DFT results

Within r2SCAN+rVV10, LaY5Te4 (R-3m) is found to have a volume of 31 Å³ per atom.

Within HSE06 with spin-orbit coupling, Bi3TlTe2I6 (C2) is found to have an excess of the least direct gap over the band gap by HSE06 with spin-orbit coupling of 0.10 eV and a narrowing of HSE06's band gap by spin-orbit coupling of 0.93 eV.